DFT results

## Ba8AgAs5 in I-4, No. 82, substitutional germanium on the arsenic site (site 1 of 2), x_Ge = 5%
DFT-HSE06 results
remark: doubtful: differences from other cells or methods may come from unequal k-meshes, smearings or other settings
maximum atom-resolved spin moment: 0.267 μB

## ordered TaWSe2.5Te1.5 in P1, No. 1, neutral tungsten monovacancy (next to 3 Se and 3 Te), 24-atom simulation cell, with respect to the elemental phases
r2SCAN+rVV10 results
formation enthalpy: 1.78 eV